Q: What does PET-OMat-S (machine-learned potential) give for In$_{2}$AlGaN$_{4}$ (space group Cm) (-0.5% equibiaxial strain in (100))?
A: The average volume per atom is 13 A^3/atom.

Q: What does r2SCAN meta-GGA give for MgZn3SSe3 (space group Pm) (+1% biaxial strain in the (001) plane)?
A: The average volume per atom is 23 A^3/atom.